Calculations on gaseous Ni(CO)3(SMe2) (name: tricarbonyl(dimethyl sulfide)nickel) with binary-encounter-Bethe (BEB) theory on G0W0 levels//ωB97X-D3(BJ) (remark: not checked against measurements) yield an electron-impact TICS at 8 eV of 0.0729 Å², an electron-impact TICS at 10 eV of 0.658 Å², an electron-impact TICS at 12 eV of 1.40 Å², an electron-impact TICS at 15 eV of 2.71 Å², an electron-impact TICS at 20 eV of 6.86 Å² and an electron-impact TICS at 30 eV of 13.8 Å².
With binary-encounter-Bethe (BEB) theory on G0W0 levels//ωB97X-D3(BJ), we obtain for gaseous W(PH3) (name: (phosphine)tungsten) (remark: not checked against measurements; a ground state's spin is unsure) an electron-impact TICS at 8 eV of 1.65 Å², an electron-impact TICS at 10 eV of 3.68 Å², an electron-impact TICS at 12 eV of 5.31 Å², an electron-impact TICS at 15 eV of 7.36 Å², an electron-impact TICS at 20 eV of 10.2 Å² and an electron-impact TICS at 30 eV of 13.2 Å².